First-principles data

Formula & Space group & System & Functional & Remark & Result \\
\hline
bare MgO(100) & - & C atom (bonded to O and 2 C, and to O of the surface) of intact adsorbed hexafluoroacetylacetone (enol), coverage 0.71 per nm² & r2SCAN+rVV10 & at best metastable, as a reacted form is lower; a bond of the surface opens & d(C–O) 1.39 Å; length of the shortest carbon–carbon bond 1.50 Å; longest C–C bond 1.54 Å; C(adsorbate)-O(surface) bond distance 1.45 Å; height relative to the topmost heavy atom of the surface before adsorption 1.9 Å \\
ZrHfO$_4$ & Pc & (C$_{\mathrm{O}}$–La$_{\mathrm{Hf}}$) defect complex, orthorhombic (polar), (001) planes occupied alternately by Hf and Zr, defect charge -1, O site with CN = 4, C1 local symmetry & HSE06 at r2SCAN's lattice & - & C–O bond length at the defect 1.537 Å \\